{"compound": "triclinic C11H12ClN3O", "space_group": "P-1, no. 2", "method": "r2SCAN + spin-orbit coupling", "energy separation of the spin-split valence bands [meV]": 0.00, "valence-band spin-splitting coefficient α [eV Å]": 0.00, "SOC-induced conduction-band spin splitting [meV]": 0.00, "CB spin-splitting coefficient α [eV Å]": 0.00}
{"compound": "monoclinic KHBr", "space_group": "C2/m, no. 12", "method": "r2SCAN + spin-orbit coupling", "energy separation of the spin-split valence bands [meV]": 0.00, "valence-band spin-splitting coefficient α [eV Å]": 0.00, "SOC-induced conduction-band spin splitting [meV]": 0.00, "CB spin-splitting coefficient α [eV Å]": 0.00}